Simulation summary

Q: What does r2SCAN+rVV10 give for a W-for-Pb substitution (W_Pb) in B1 PbSe (remark: the spin is unsure)?
A: The local magnetic moment on the W atom in charge state +1, within its PAW sphere is 2.46 μ_B.